Formula	Symmetry	System	Functional	Remark	Result
B7N5P2	R3m	Si substituting for P (site 2 of 2), 25% Si	r2SCAN+D4	doubtful: the k-mesh, or the interpolation on it, may be too coarse	density of states N(E) averaged over approximately E$_{F}$ ± 0.4 eV 0.072 states/eV per atom
rhombohedral Ta$_{2}$W$_{2}$Mo	R$\bar{3}$m	-	HSEsol	-	density of states N(E) averaged over approximately E$_{F}$ ± 0.4 eV 0.468 states/eV per atom
Th3P4-type Gd$_{3}$S$_{4}$	-	-	DFT-HSE06	-	density of states N(E) averaged over approximately E$_{F}$ ± 0.4 eV 0.369 states/eV per atom; degree of spin polarisation around E$_{F}$ 73.32 %; largest atomic spin magnetic moment 7.111 μB
LaCu4P3	P4/mmm	neutral Cu vacancy, 32-atom cell	DFT-HSE06	-	density of states N(E) averaged over approximately E$_{F}$ ± 0.4 eV 0.298 states/eV per atom
rhombohedral Zr$_{2}$V$_{3}$Al	R$\bar{3}$m	-	AM05	-	density of states N(E) averaged over approximately E$_{F}$ ± 0.4 eV 1.556 states/eV per atom
trigonal Rh$_{2}$Al$_{2}$Si	P$\bar{3}$m1	-	DFT (LDA)	-	density of states N(E) averaged over approximately E$_{F}$ ± 0.4 eV 0.393 states/eV per atom
Sc2InS4	I41/amd	neutral In vacancy, 28-atom cell	DFT (LDA)	-	density of states N(E) averaged over approximately E$_{F}$ ± 0.4 eV 0.184 states/eV per atom
triclinic Ru$_{8}$PtRh$_{3}$	P$\bar{1}$	mid pair	DFT-PBEsol	-	density of states N(E) averaged over approximately E$_{F}$ ± 0.4 eV 0.993 states/eV per atom; pair interaction energy E$_{int}$ (negative values indicate attraction) -0.010 eV
1T-TaS$_{2}$	-	$\mathrm{I_{S}}$, I doping level: 5.56%	rVV10	-	density of states N(E) averaged over approximately E$_{F}$ ± 0.4 eV 0.350 states/eV per atom
trigonal Ru$_{4}$Rh	P$\bar{3}$m1	$\mathrm{Pt_{Ru}}$ (site 1 of 4), Pt doping level: 4.17%	DFT-HSE06	-	density of states N(E) averaged over approximately E$_{F}$ ± 0.4 eV 0.728 states/eV per atom
Heusler FeCo$_{2}$Ge	-	$\mathrm{Pd_{Co}}$, 1-in-16 replacement	BEEF-vdW	-	density of states N(E) averaged over approximately E$_{F}$ ± 0.4 eV 1.029 states/eV per atom; degree of spin polarisation around E$_{F}$ -64.39 %; total magnetization of the cell 43.84 μB; largest atomic spin magnetic moment 2.879 μB
hexagonal YSi$_{2}$	P6/mmm	-	BEEF-vdW	-	density of states N(E) averaged over approximately E$_{F}$ ± 0.4 eV 0.526 states/eV per atom
ScHf5N5	P-1	C substituting for N (site 2 of 3), 1 in 15	DFT-r2SCAN	-	density of states N(E) averaged over approximately E$_{F}$ ± 0.4 eV 0.304 states/eV per atom
Y2MnIr4Si3	P-4m2	Sc substituting for Y, 1 in 8	DFT-r2SCAN	not the ground state	density of states N(E) averaged over approximately E$_{F}$ ± 0.4 eV 0.497 states/eV per atom; degree of spin polarisation around E$_{F}$ -6.76 %; total magnetization of the cell 14.16 μB; largest atomic spin magnetic moment 3.644 μB
tetragonal Ti$_{2}$MnIr$_{2}$NiAl$_{2}$	P$\bar{4}$m2	-	DFT-r2SCAN	-	density of states N(E) averaged over approximately E$_{F}$ ± 0.4 eV 0.404 states/eV per atom
cubic MoCo$_{2}$Al	Fm$\bar{3}$m	$\mathrm{Mo_{Co}}^{0}$, simulation box of 32 atoms	DFT-r2SCAN	-	density of states N(E) averaged over approximately E$_{F}$ ± 0.4 eV 0.432 states/eV per atom; degree of spin polarisation around E$_{F}$ 84.45 %; total magnetization of the cell 20.66 μB; largest atomic spin magnetic moment 1.415 μB